Calculated properties

At the r²SCAN+U level, Cr1 Mn2 O4 (space group No. 2) shows a first-neighbor distance r(Mn–O) of 1.90 angstrom and a first-neighbor distance r(Cr–O) of 1.97 angstrom.
At the r2SCAN level, Al6 B5 F3 O15 (space group No. 176) shows an electron DOS mass m_de of 0.61 m_e, an effective density of states at the conduction band edge at 300 K of 1.2e+19 cm^-3, an energy difference between the first and second conduction bands of 0.57 eV, a hole mass of 6.7 m_e, a hole density-of-states effective mass of 9.6 m_e and an effective density of states at the valence band edge at 300 K of 7.4e+20 cm^-3.